Simulation summary

## tetragonal tungsten disilicide(001) slab, 7.8 Å slab
r²SCAN results
density of states within about 0.2 eV of the Fermi level: 0.462 states/eV per atom

## orthorhombic platinum monogermanide(001) slab, 9.1 Å slab
DFT-LDA results
density of states within about 0.2 eV of the Fermi level: 0.444 states/eV per atom

## TiRu<sub>2</sub>(001) slab [I4<sub>1</sub>/amd, no. 141], 5.9 Å slab
GGA-PBEsol results
density of states within about 0.2 eV of the Fermi level: 1.367 states/eV per atom

## PtTe [R-3m]
r²SCAN results
density of states within about 0.2 eV of the Fermi level: 0.461 states/eV per atom
mean Fermi velocity: 8.077 10⁵ m/s